DFT results

H2* → 2 H* on N(CH3)2-precovered Mo(110) (2.7 N(CH3)2/nm²) (slab cell with a surface area of 1.12 nm²) was studied in harmonic transition-state theory on r²SCAN+rVV10//rev-vdW-DF2 (remark: the same calculation in rev-vdW-DF2 missed its lab check on clean surfaces' barriers), where its log10 of the reverse rate constant in s⁻¹ at 300 °C, per site at unit coverages equals 3.0 and its base-10 logarithm of the reaction probability per incident gas molecule at 300 °C, if not blocked by the layer equals 0.0.